Calculated properties

We ran DFT (r2SCAN) on Ca3Pd2Ag [Cmmm, orthorhombic] and found that its formation energy from the elements is -0.54 eV per atom. When HfFeIrAl [F-43m] is calculated with DFT (r2SCAN), the B0 is 216 GPa.